PBEsol run on MgHg2Se3 (Imm2) finished: arithmetic mean of the Voigt and Reuss shear moduli = 14.09 GPa, VRH Young's modulus = 38.60 GPa, Poisson's ratio (Hill) = 0.370, longitudinal sound velocity vl (polycrystalline) = 3.222 km/s, aggregate shear-wave velocity VS = 1.464 km/s, Debye temperature from elastic wave velocities = 162.0 K
MACE-MPA-0 (machine-learned potential) run on Ti2V2Si3 (C2/m) finished: arithmetic mean of the Voigt and Reuss shear moduli = 69.68 GPa, VRH Young's modulus = 181.3 GPa, highest Γ-point phonon frequency of the simulation cell = 356.5 cm^-1, Poisson's ratio (Hill) = 0.301, longitudinal sound velocity vl (polycrystalline) = 7.120 km/s, aggregate shear-wave velocity VS = 3.800 km/s
PET-OMat-S (machine-learned potential) run on RuCo2CuAl4 (I4/mmm) finished: arithmetic mean of the Voigt and Reuss shear moduli = 88.26 GPa, VRH Young's modulus = 224.7 GPa, elastic stiffness coefficient c11 = 283.2 GPa, elastic stiffness coefficient c12 = 82.21 GPa, elastic stiffness coefficient c13 = 136.9 GPa, elastic stiffness coefficient c33 = 207.9 GPa
MACE-MPA-0 (machine-learned potential) run on La3Pt3InSn2 (Amm2) finished: arithmetic mean of the Voigt and Reuss shear moduli = 36.36 GPa, VRH Young's modulus = 95.41 GPa, Poisson's ratio (Hill) = 0.312, longitudinal sound velocity vl (polycrystalline) = 3.596 km/s, aggregate shear-wave velocity VS = 1.880 km/s, Debye temperature from elastic wave velocities = 216.2 K
MACE-MPA-0 (machine-learned potential) run on IrGaO4 (I41md) finished: arithmetic mean of the Voigt and Reuss shear moduli = 70.14 GPa, VRH Young's modulus = 187.2 GPa, elastic stiffness coefficient c11 = 341.5 GPa, elastic stiffness coefficient c12 = 68.04 GPa, elastic stiffness coefficient c13 = 136.9 GPa, elastic stiffness coefficient c33 = 338.8 GPa
MACE-MPA-0 (machine-learned potential) run on Sc2PdCuAl4 (Amm2) finished: arithmetic mean of the Voigt and Reuss shear moduli = 54.78 GPa, VRH Young's modulus = 138.8 GPa, Poisson's ratio (Hill) = 0.267, longitudinal sound velocity vl (polycrystalline) = 6.184 km/s, aggregate shear-wave velocity VS = 3.489 km/s, Debye temperature from elastic wave velocities = 449.7 K
MACE-MPA-0 (machine-learned potential) run on Cs4RhO4 (I4/m) (remark: not the ground state) finished: arithmetic mean of the Voigt and Reuss shear moduli = 7.49 GPa, VRH Young's modulus = 20.38 GPa, elastic stiffness coefficient c11 = 44.76 GPa, elastic stiffness coefficient c12 = 18.59 GPa, elastic stiffness coefficient c13 = 15.90 GPa, elastic stiffness coefficient c33 = 32.81 GPa
PBEsol run on AgZnCdTlS4 (I-4) finished: arithmetic mean of the Voigt and Reuss shear moduli = 18.73 GPa, VRH Young's modulus = 51.17 GPa, highest Γ-point phonon frequency of the simulation cell = 300.5 cm^-1, mixing enthalpy with respect to I-42m AgCd2TlS4 and I-42m AgZn2TlS4 = -2.193 meV/atom, Poisson's ratio (Hill) = 0.366, longitudinal sound velocity vl (polycrystalline) = 4.008 km/s